First-principles data

According to r2SCAN+rVV10 shifted to the HSE06 gap, AgV2F12 in P-1 has a refractive index (589 nm, 30° from c) of 1.76, a n (λ = 589 nm, E at 8° to b) of 1.87 and an index of refraction at 37° to the a-axis for a wavelength of 589 nm of 1.89.
According to r2SCAN+rVV10 shifted to the HSE06 gap, monoclinic C₁₇H₁₄AgClN₂O₅ in P2₁/m, no. 11 has an index of refraction at 50° to the a-axis for a wavelength of 589 nm of 1.58, an index of refraction along b at a wavelength of 589 nm of 1.75 and a refractive index (589 nm, 38° from c) of 2.54.